Computed values

a single Mo adatom on two layers of pseudomorphic Ta on Mo(110) by r²SCAN+rVV10 (remark: not checked against measurements; the added element's arrangement is assumed) -> hopping diffusion barrier in the easiest direction 0.456 eV
isolated Mo adatom on Cu(100) with 25% Zr in the top layer by r²SCAN+rVV10 (remark: not checked against measurements; the adatom is metastable, as it's lower once it enters or rearranges the surface; functionals disagree on its spin; the added element's arrangement is assumed) -> hopping diffusion barrier in the easiest direction 0.333 eV, barrier for exchange with a surface atom 0.000 eV
adsorbed Ir monomer on the half-monolayer (2×1) phase of O on W(110) (O in threefold hollow sites) by RPBE (remark: the same calculation in r2SCAN+rVV10 missed its lab check on barriers) -> hopping diffusion barrier in the easiest direction 1.142 eV, hopping diffusion barrier in the second easiest direction 2.312 eV
one Mo adatom on H-terminated Ru(0001) with H in every fcc hollow by rev-vdW-DF2 (remark: the same calculation in r2SCAN+rVV10 missed its lab check on barriers; the adatom is metastable, as it's lower once it enters or rearranges the surface; it may sink or react before it hops) -> hopping diffusion barrier in the easiest direction 0.640 eV
isolated Cu adatom on Ta(110) with 25% W in the top layer by r²SCAN+rVV10 (remark: not checked against measurements; the added element's arrangement is assumed) -> hopping diffusion barrier in the easiest direction 0.510 eV